[LAK] tetragonal FeAlSn in I4mm, +2.25% biaxial strain in the (001) plane (remark: doubtful): average in-plane stress (tensile positive) = 1.092 GPa